amorphous InGaZnO_x (In/Ga/Zn molar ratio 3/2/1), hydroxyl's O at interstitial H (charge +1) by r2SCAN meta-GGA (remark: such values missed their lab check; a learned potential made the glass; some sites include a lasting rearrangement of the glass) => mean magnitude of the ¹⁷O quadrupolar coupling constant C_Q over the 8 sites coordinated by 2 In and 1 Ga 5.19 MHz, mean magnitude of the ¹⁷O quadrupolar coupling constant C_Q over the 4 sites coordinated by 2 In and 1 Zn 5.13 MHz, mean magnitude of the ¹⁷O quadrupolar coupling constant C_Q over the 5 sites coordinated by 1 In and 1 Ga 5.85 MHz
surface reaction SiH3OCH(CH3)2_ads → SiH2OCH(CH3)2_ads + H_ads on Ti5Si3(0001), Si/Ti termination by RPBE//rev-vdW-DF2 (remark: the saddle has no imaginary mode on a rigid slab; the program warned about an electronic state; the barrier may be too low, as DFT didn't follow the whole path; it probably has a faster way to split; the saddle is mainly another motion than the bond's breaking) => transition-state energy referenced to the vapor-phase reactant -1.33 eV
SiH2CH3 on Si-terminated tetragonal MoSi2(112) with 1.8 C6H6 nm⁻² preadsorbed, slab area 1.65 × 10⁻¹⁴ cm² per cell by rev-vdW-DF2 (remark: this method missed its lab check on clean surfaces; the clean surface's cell may differ in width) => weakening of adsorption relative to the clean surface (positive if weaker) 0.17 eV
amorphous InGaZnO_x (In/Ga/Zn molar ratio 5/1/3), Zn atom (neighbours O at 1.88, 1.97, 1.98 and 1.99 Å; nearest metal Zn at 3.03 Å), quenched, defect-free, sample ID 5 by r2SCAN ΔSCF (remark: not checked against measurements; a learned potential made the glass) => Zn 2p core-level shift (CLS) from the mean Zn binding energy in the pristine film -0.13 eV